First-principles data

Formula, Space group, System, Theory, Remark, Result
NbSi2C3, P3m1, "(11-20) surface, 9.4 Å film", r²SCAN, -, N(E) within ~0.2 eV of E_F 0.184 states/eV per atom
Sn₂Ge₂TeSe₇, -, nanosheet, GGA-PBEsol, -, E_mix (reference: SnGeSe₄ and SnGeTe₄ sheets of the same type) 15.13 meV per atom
hafnium(IV) silicate(1 1 0) slab, I4₁/amd, 9.3 Å film, MACE-MPA-0 (machine-learned potential), -, surface energy γ 1.2 J m-2
TaNbN₂, P-6m2, -, GGA-PBEsol, -, elastic stiffness c13 188.7 GPa; elastic stiffness c33 666.6 GPa; elastic stiffness c44 220.1 GPa
Ga₂AlPAs₂, Pm, "neutral arsenic-on-gallium antisite (As(Ga)) (site 3 of 4), 24-atom cell, from the pure elements", r²SCAN, doubtful: it includes the strain energy of another functional's geometry, defect formation energy 2.6 eV
HfTi₂ZrSe₇Te, -, nanosheet, GGA-PBEsol, -, E_vac − E_F 5.2 eV
3R-niobium(IV) selenide, -, -, LDA (VWN), "doubtful: the k-mesh, or the interpolation on it, may be too coarse", N(E) within ~0.2 eV of E_F 0.870 states/eV per atom
ZrTi₃Si₄, Cmc2₁, "aluminum dopant on a silicon site (Al(Si)) (site 3 of 3), 1 in 16", AM05, -, N(E) within ~0.4 eV of E_F 0.425 states/eV per atom
NbMoPd2Si2, Pmn21, "neutral Pd vacancy (site 1 of 2), 24-atom cell", GGA-PBE, -, average outward movement of the atoms coordinating the defect site -0.138 angstrom; maximum atomic displacement in the host lattice 0.229 angstrom
GeCSi₁₀, Cm, -, GGA-PBE, doubtful: the cell and its end members may not have kept one structure, mixing energy relative to GeSi₅ and CSi₅ in the C2/m structure -76.38 meV per atom
Ga₃AsSb₂(1 0 0) slab, I-4m2, 8.5 Å film, HSE03, -, conduction band minimum below the vacuum level 3.9 eV
Ti₃Ta₃Ru₄Cu₂, P-3m1, -, GGA-PBE, -, N(E) within ~0.4 eV of E_F 0.623 states/eV per atom